Simulation summary

crystal & case & functional & shortest I-Si distance (adsorbate I, surface Si) [Å] \\
\hline
atomic I adsorbed on Si-terminated NiSi2(111) precovered with 6.1 I per nm² & 1.15 nm² cell & rev-vdW-DF2 & 2.47 \\